First-principles data

Formula; System; Theory; Remark; Result
amorphous ternary oxide containing indium and gallium in a mole ratio of 3 to 1; "O atom (bonded to 4 In; 2.77 Å from the defect) at an O vacancy (charge 0; the missing O was bonded to 4 In; nearest metals In at 1.8 Å, In at 2.0 Å, In at 2.4 Å, In at 2.6 Å and In at 3.3 Å)"; HSE06 on r2SCAN geometries; "such values missed their lab check; a learned potential made the glass; it may ionize in a larger cell"; ¹⁷O quadrupole coupling C_Q (eQV_zz/h) 3.21 MHz
amorphous phase of In-Ga-Zn-O with 1:4:1 cation stoichiometry; "O atom (bonded to 3 In and 1 Ga; 3.71 Å from the defect) at an O vacancy holding one H (charge +1; as H on metal; the missing O was bonded to 1 In, 2 Ga and 1 Zn; nearest metals Ga at 1.8 Å, In at 2.3 Å, Ga at 2.8 Å, Zn at 2.9 Å and Zn at 3.2 Å)"; r²SCAN; "such values missed their lab check; a learned potential made the glass"; "¹⁷O quadrupole coupling C_Q (eQV_zz/h) 3.17 MHz; quadrupolar asymmetry parameter ηQ 0.21"
amorphous phase of In-Ga-Zn-O with 2:1:3 cation stoichiometry; "O atom (bonded to 1 In and 3 Zn; 2.87 Å from the defect) at an O vacancy holding two H (charge 0; as two H on metals; the missing O was bonded to 4 In; nearest metals In at 2.2 Å, In at 2.3 Å, In at 2.4 Å, In at 2.8 Å and Zn at 3.0 Å)"; r²SCAN; "such values missed their lab check; a learned potential made the glass"; "¹⁷O quadrupole coupling C_Q (eQV_zz/h) -2.66 MHz; quadrupolar asymmetry parameter ηQ 0.81"
amorphous ternary oxide containing gallium and zinc in a mole ratio of 2 to 1; O atom (bonded to 3 Ga at 1.84 to 1.93 Å) (the lower in coupling of 2 such), no defects, quench #5; r²SCAN; "such values missed their lab check; a learned potential made the glass"; "¹⁷O quadrupole coupling C_Q (eQV_zz/h) 5.31 MHz; quadrupolar asymmetry parameter ηQ 0.13"